DFT results

TiRuAs [Ima2] was studied in DFT-r2SCAN, where its electrons per atom (filled shells, Ti 3d) equals 2.9, its band centre from the Fermi level (filled shells, Ti 3d) equals -2.47 eV, its electrons per atom (filled shells, Ru 4d) equals 7.3, its band centre from the Fermi level (filled shells, Ru 4d) equals -2.98 eV, its electrons per atom (filled shells, As 4s) equals 1.5 and its band centre from the Fermi level (filled shells, As 4s) equals -12.82 eV. VTiNaS₄ [No. 8] was studied in DFT-r2SCAN, where its electrons per atom (filled shells, Ti 3d) equals 2.6, its electrons per atom (filled shells, V 3d) equals 3.7, its band centre from the valence band top (filled shells, V 3d) equals -2.02 eV, its electrons per atom (filled shells, S 3p) equals 4.7 and its band centre from the valence band top (filled shells, S 3p) equals -3.09 eV. AuV₁₂Si₃ [No. 47] was studied in DFT-r2SCAN, where its electrons per atom (filled shells, V 3d) equals 4.0, its band centre from the Fermi level (filled shells, V 3d) equals -1.58 eV, its electrons per atom (filled shells, Au 5d) equals 9.3, its band centre from the Fermi level (filled shells, Au 5d) equals -6.27 eV, its electrons per atom (filled shells, Si 3p) equals 3.2 and its band centre from the Fermi level (filled shells, Si 3p) equals -3.60 eV. Ag₄SO₄ [No. 121] was studied in DFT-r2SCAN, where its electrons per atom (filled shells, Ag 4d) equals 9.9, its band centre from the Fermi level (filled shells, Ag 4d) equals -3.92 eV, its electrons per atom (filled shells, S 3p) equals 1.2, its band centre from the Fermi level (filled shells, S 3p) equals -8.80 eV, its electrons per atom (filled shells, O 2p) equals 4.9 and its band centre from the Fermi level (filled shells, O 2p) equals -5.60 eV. Ga₅NiY [No. 123] was studied in DFT-r2SCAN, where its electrons per atom (filled shells, Ga 4p) equals 2.0 and its band centre from the Fermi level (filled shells, Ga 4p) equals -3.83 eV. Be₄B₆O₁₂Se [No. 217] was studied in DFT-r2SCAN, where its electrons per atom (filled shells, B 2p) equals 1.1, its band centre from the valence band top (filled shells, B 2p) equals -6.70 eV, its electrons per atom (filled shells, O 2p) equals 4.9, its band centre from the valence band top (filled shells, O 2p) equals -4.64 eV, its electrons per atom (filled shells, Se 4p) equals 4.5 and its band centre from the valence band top (filled shells, Se 4p) equals -0.40 eV. Within DFT-r2SCAN, Zr₃HfCN₃ [No. 221] is found to have an electrons per atom (filled shells, Hf 5d) of 2.3, a band centre from the Fermi level (filled shells, Hf 5d) of -4.47 eV, an electrons per atom (filled shells, Zr 4d) of 2.5, a band centre from the Fermi level (filled shells, Zr 4d) of -4.27 eV, an electrons per atom (filled shells, C 2p) of 3.3 and a band centre from the Fermi level (filled shells, C 2p) of -3.74 eV. Ga₄RuCa [No. 51] was studied in DFT-r2SCAN, where its electrons per atom (filled shells, Ru 4d) equals 7.6, its band centre from the Fermi level (filled shells, Ru 4d) equals -2.33 eV, its electrons per atom (filled shells, Ga 4s) equals 1.1, its band centre from the Fermi level (filled shells, Ga 4s) equals -6.22 eV, its electrons per atom (filled shells, Ga 4p) equals 2.1 and its band centre from the Fermi level (filled shells, Ga 4p) equals -3.17 eV. Ru₅Ta₂P [No. 55] was studied in DFT-r2SCAN, where its electrons per atom (filled shells, Ta 5d) equals 3.7, its band centre from the Fermi level (filled shells, Ta 5d) equals -3.41 eV, its electrons per atom (filled shells, Ru 4d) equals 7.3, its band centre from the Fermi level (filled shells, Ru 4d) equals -2.88 eV, its electrons per atom (filled shells, P 3p) equals 3.4 and its band centre from the Fermi level (filled shells, P 3p) equals -5.39 eV. Y2Al3 [Cmce] was studied in DFT-r2SCAN, where its electrons per atom (filled shells, Y 4d) equals 2.0, its band centre from the Fermi level (filled shells, Y 4d) equals -1.55 eV, its electrons per atom (filled shells, Al 3p) equals 2.4 and its band centre from the Fermi level (filled shells, Al 3p) equals -2.58 eV. Within DFT-r2SCAN, Ba2PtCuZn6 [R-3m] is found to have an electrons per atom (filled shells, Zn 3d) of 10 and a band centre from the Fermi level (filled shells, Zn 3d) of -7.47 eV. Sn₄Cu₂NbHf [No. 99] was studied in DFT-r2SCAN, where its electrons per atom (filled shells, Hf 5d) equals 3.3, its band centre from the Fermi level (filled shells, Hf 5d) equals -2.35 eV, its electrons per atom (filled shells, Nb 4d) equals 4.5, its band centre from the Fermi level (filled shells, Nb 4d) equals -2.16 eV, its electrons per atom (filled shells, Cu 3d) equals 9.7 and its band centre from the Fermi level (filled shells, Cu 3d) equals -3.39 eV.